Task: estimate the r2SCAN ΔSCF on r2SCAN+rVV10 geometries result for a C atom (in C3H9OSi; bonded to 2 H, O and C) of the adsorbed product of the step O-H* + SiHMe(OEt)2 → O-SiHMe(OEt)* + EtOH on amorphous SiO2 with 4.1 OH per nm² (coverage 0.69 per nm²) (remark: its lab check passed, but had no case like this; one small patch, and a learned potential made the glass; the surface is metastable, as it has a lower form; the product may have lower forms).
Answer: C 1s core-level binding energy (CLBE, from the surface's pre-adsorption vacuum level, aligned to one measured peak) 292.14 eV